## MgMoN2 [P6_3/mmc]
r2SCAN, harmonic results
lowest optical phonon frequency ω_opt(Γ) in r2SCAN (< 0 if imaginary): 123 cm^-1
r2SCAN frequency of the highest-lying Γ phonon before the LO-TO correction: 793 cm^-1
lowest r2SCAN vibrational frequency among modes that double the unit cell (negative for an imaginary mode): 80 cm^-1
frequency of the most unstable phonon mode from r2SCAN (negative, or 0 if all modes are stable): 0 cm^-1
highest phonon frequency calculated with r2SCAN: 798 cm^-1
first moment of the normalized r2SCAN phonon density of states: 456 cm^-1

## cubic MgZrF6
r2SCAN0 results
calculated smallest direct gap: 10.57 eV
crystallographic density Dx: 3.05 g/cc
formation energy ΔEcp relative to the most competing phases: -3 meV/atom